Computed values

Si0.5Ge0.5(100)-(2×1), with one H on each dimer atom, etch step (*Ge)2(*SiH)Ge• + Cl2(g) → (*Ge)2(*SiH)GeCl + Cl(g) (the dangling bond taking Cl from Cl2), 1.22 nm² cell by HSE06-D3(BJ)//r2SCAN+rVV10 (remark: not checked against measurements; one random arrangement of the alloy; other bonds change too; without the halogen atom's spin-orbit coupling) → energy of the separated products relative to the separated reactants -1.20 eV, E(adsorbed products) − E(separated reactants) -2.80 eV
clean Ni(111), reaction TiCl4 → TiCl3* + Cl* (dissociative adsorption), lateral cell area of 0.83 nm² by r2SCAN+rVV10 → difference in zero-point energy between the transition state and the adsorbed state -0.01 eV, ZPE correction to the apparent activation barrier, measured from the separated reactants 0.00 eV, ZPE(adsorbed state before reaction) − ZPE(separated reactants) 0.01 eV, zero-point energy correction to the reaction energy from the separated reactants to the product 0.00 eV
amorphous InGaZnO4 of low density (4.75 g/cm³), Zn atom (neighbours O at 1.88, 1.89 and 1.92 Å; nearest metal Ga at 3.04 Å; 2.85 Å from the defect) at an O vacancy (charge +2; the missing O was bonded to 1 In and 3 Zn; nearest metals Zn at 2.0 Å, Zn at 2.5 Å, In at 2.5 Å, Zn at 2.9 Å and Zn at 3.2 Å) by HSE06 on r2SCAN geometries (remark: such values missed their lab check; a learned potential made the glass) → ⁶⁷Zn quadrupole coupling constant (C_Q) 54.3 MHz, quadrupole asymmetry parameter η 0.20
HZO (No. 7), substitutional yttrium impurity at the zirconium site complexed with a substitutional aluminum impurity at the hafnium site, polar orthorhombic phase, Hf and Zr in alternate (001) planes, charge -1, spin 1/2, about C1 symmetry, nucleus: Hf with 7 O at 2.03 to 2.28 Å, 4.63 Å from the atom with the most spin by PBEsol on HSE06 geometries (remark: this charge is never the stable one) → site spin magnetisation (Voronoi-cell integration) 0.001 electrons
hydroxylated α-Al2O3(0001) surface with 15.3 bridging OH groups per nm², band of the C-C stretch of CH3 bonded to C (mixed with the C-C stretch of CH2 bonded to C and Si; one mode per cell) at the reacting site after the step O-H* + Si(nPr)Cl3 → O-Si(nPr)Cl2* + HCl, A_cell = 1.4 nm² by r2SCAN+rVV10 (remark: the product may have lower forms) → mean internuclear distance r of the bonds taking part in the stretch 1.524 angstrom, Cartesian spring constant between the bonded atoms along the internuclear axis 18.4 eV/Å², contrib. of named motion to band 58 %
ligand substitution in aqueous medium ([WO2(OH)2(H2O)2] + C7H6O3 ⇄ [WO(C7H4O3)(OH)2(H2O)] + 2 H2O), ligand, in any protonation state: salicylate by PBE0-D3(BJ)/SMD//B3LYP-D4 with 12 explicit outer waters (remark: not checked against measurements, and ωB97M-V/SMD's mean absolute error on binding constants is 2.5 log units) → common logarithm of the reaction equilibrium constant at 25 °C 3.2
AlH(CH3)2/RuAl(110) with mixed Al/Ru termination by detailed balance with unit sticking on optB88-vdW//rev-vdW-DF2 (remark: the same calculation in rev-vdW-DF2 missed its lab check on binding energies; some starts fell apart, so it may be short-lived) → log10 of the desorption rate constant in s⁻¹ at 200 °C -10.2, log10 of the desorption rate constant in s⁻¹ at 300 °C -5.3, log10 of the desorption rate constant in s⁻¹ at 400 °C -2.0
α-cristobalite SiO2(101) with 4.9 single silanols per nm², band of the antisymmetric Al-O stretch of OH bonded to Al (one mode per cell) at the reacting site before the step Al-O-H* + HfCl4 → Al-O-HfCl3* + HCl (earlier: AlMe3 monomer binds at O-H and loses Me as CH4, then H2O replaces the grafted group's Me with OH, releasing CH4 (twice)), 1.6 nm² cell by PBEsol → mean internuclear distance r of the bonds taking part in the stretch 1.732 angstrom
cubic (zinc blende) ZnO with 4.17 cation% substitutional Li and compensating O vacancies (2.08% of O sites), 0 GPa, Zn46Li2O47 quasirandom supercell, single configuration by r2SCAN (remark: not checked against measurements) → relative energy with respect to the wurtzite phase 18.1 meV per formula unit
Al4Sb3As (P-43m), K on Al's site, an ordered alloy by r2SCAN+rVV10 → nearest-neighbour K–As distance, charge state +1 3.07 angstrom, distance of the K atom from the lattice site, charge +1 1.20 angstrom, nearest-neighbour K–As distance, charge state -1 2.93 angstrom, distance of the K atom from the lattice site, charge -1 1.06 angstrom, nearest-neighbour K–As distance, charge state -2 2.93 angstrom, distance of the K atom from the lattice site, charge -2 0.91 angstrom
NiAl (Pm-3m), H-O pair (interstitial H and O off-centre on a vacant Ni site), CsCl type structure, 108-site supercell by PBEsol on rescaled r2SCAN geometries (remark: not checked against measurements; the lone H has another site of nearly the same energy; may include binding to the vacancy beside O; only an order of magnitude, with no vibrational entropy) → log10 of the equilibrium association constant K = [XY]/([X][Y]) in dilute solution at 100 °C (pair and free-solute concentrations per host atom) 4.7, log10 of the equilibrium association constant K = [XY]/([X][Y]) in dilute solution at 400 °C (pair and free-solute concentrations per host atom) 2.6
aluminum nitride, vacancy on the nitrogen sublattice complexed with a substitutional yttrium impurity at the aluminum site, charge -1, spin 1, about Cs symmetry, nucleus: N with 4 Al at 1.91 to 1.95 Å and 1 Y at 2.89 Å, 2.89 Å from the atom with the most spin by PBEsol on HSE06 geometries (remark: the ground state is unsure) → isotropic hyperfine parameter A_iso of ¹⁴N 9.08 MHz, dipolar hyperfine coupling T of ¹⁴N (A∥ = A_iso + 2T) 0.82 MHz, C_Q(¹⁴N) 0.42 MHz, site spin magnetisation (Voronoi-cell integration) 0.055 electrons
gaseous ZnMe(hmds), name: (bis(trimethylsilyl)amido)(methyl)zinc by binary-encounter-Bethe (BEB) theory on G0W0 levels//ωB97X-D3(BJ) (remark: this method missed its lab check) → peak electron-impact total ionization cross section (TICS) 34.2 Å²
O interstitial defect in the vicinity of the monoclinic HfO2(001)/a-SiO2 interface, 5.5 Å deep into amorphous SiO2 (interface 1), Q = +2 bonded to 1 O, Q = -2 bonded to 2 Si, Fermi level at the valence band maximum of the monoclinic HfO2, with respect to O2 molecules by HSE06 (remark: one site in one model; includes a wider rearrangement of the stack; its depth differs with its charge; not checked against measurements) → formation energy, charge state -1 4.59 eV
the product complex of the gas-phase abstraction TiF4 + GeH3 → TiF3 + GeH3F, doublet by r2SCAN-D4//ωB97X-D3(BJ) (remark: not checked against measurements) → 298 K enthalpy referenced to the isolated reactants 0.0 kJ mol⁻¹
transition state for the gas-phase protolysis reaction TiBr2Cl2 + HCl → TiBrCl3 + HBr, on the singlet potential energy surface by ωB97X-D3(BJ) → distance between the H and Br atoms of the bond being made 1.69 angstrom, Mayer bond order of the incipient H···Br bond 0.45
bare (10-10)-oriented GaN surface, ordered monolayer of the carboxylic acid C13H26O2 (R-COOH → RCOO* + H*, R = dodecyl, H* on a surface anion), 4.06 molecules/nm², 2 per cell by rev-vdW-DF2 (remark: not checked against measurements) → energy change per molecule on reaction of the gas with the uncoated surface (negative if energy is released) -3.95 eV, reaction energy per unit area relative to the uncoated surface and gas-phase molecules (negative = favorable) -16.0 eV/nm²
beta-gallium(III) oxide, substitutional magnesium impurity at the gallium site complexed with a substitutional carbon impurity at the oxygen site, charge 0, spin 1/2, on the O site with 3 Ga at a mean 1.91 Å and the Ga site with 6 O at a mean 2.00 Å, about C1 symmetry, nucleus: O with 1 C at 1.42 Å and 2 Ga at 1.91 to 2.17 Å, 1.42 Å from the atom with the most spin by r2SCAN on HSE06 geometries (remark: in a test radical the isotropic part was over 25% off the all-electron value) → Fermi contact hyperfine coupling a_iso of ¹⁷O -28.8 MHz, A_dip(¹⁷O) (A∥ = A_iso + 2A_dip) -21.9 MHz
SiH3SiH2SiH2 adsorbed on Co/Si-terminated CoSi(100) precovered with 1.3 iPr-amd per nm², 1.56 nm² cell, iPr-amd: N,N'-diisopropylacetamidinate by RPBE//rev-vdW-DF2 (remark: the same calculation in rev-vdW-DF2 missed its lab check on clean surfaces) → formation energy w.r.t. SiH4(g) + H2(g) -0.79 eV
Pd substitution for Al at the (112)[1-10] symmetric tilt GB in CuAl2 (θ phase), solute on the Al site 0.9 Å away from the interface plane, boundary area of 0.83 nm² per solute atom by r2SCAN (remark: not checked against measurements) → solute segregation energy, referenced to a substitutional site in bulk CuAl2 (negative values favour segregation) -0.76 eV
a-InGaZnO (In:Ga:Zn = 2:1:2), Zn atom (bonded to 4 O; 2.76 Å from the defect) at interstitial H (charge +1; as a hydroxyl; nearest metals Ga at 2.5 Å, Ga at 2.5 Å, Zn at 2.6 Å, In at 2.7 Å and In at 2.7 Å) by HSE06 on r2SCAN geometries (remark: such values missed their lab check; a learned potential made the glass; includes a lasting rearrangement of the glass) → ⁶⁷Zn quadrupole coupling constant (C_Q) 14.3 MHz
a-InGaZnO (In:Ga:Zn = 1:3:2), In atom (with a share of the trapped electrons; neighbours O at 2.08, 2.16, 2.24 and 2.35 Å; nearest metal Ga at 2.70 Å; 2.13 Å from the defect) at an O vacancy with one H 3.8 Å away (charge -1; as H on metal; the missing O was bonded to 3 Ga; the metals nearest to the vacant site are Ga at 1.4 Å, In at 2.1 Å, Zn at 2.4 Å, Ga at 3.3 Å and Ga at 3.4 Å) by LAK ΔSCF on r2SCAN geometries (remark: not checked against measurements; a learned potential made the glass; metals trap two of the electrons, and in HSE06 such forms are almost never as stable as charge +1; without the cell's charged background, about 0.2 eV higher per unit of positive charge) → core-electron binding energy shift ΔCEBE of In 3d from the In mean in the defect-free film -0.22 eV
bromine transfer to the surface (MoO2Br2* → MoO2Br* + Br*) on Si-terminated Mo3Si(110) with an initial Si adatom density of 8.9 nm⁻², lateral cell area: 1.35 nm² by rev-vdW-DF2 → stretched Mo-Br bond length in the TS geometry (bond breaking) 3.09 angstrom, modulus of the imaginary harmonic frequency of the transition structure on a rigid slab 54 cm^-1, q_Bader(ads) at the TS -2.43 e, ZPE difference between transition state and initial state -0.01 eV
Ge4Se3S (No. 2), platinum at an interstitial site, chemically ordered alloy, elemental reservoirs (Δμ_i = 0 for all species) by r2SCAN+rVV10 with HSE06 band edges (remark: a lower state may be missing; not checked against measurements) → energy of defect formation with the Fermi level at the gap centre 0.17 eV, energetically most favorable charge state, Fermi level halfway between VBM and CBM 0.00 e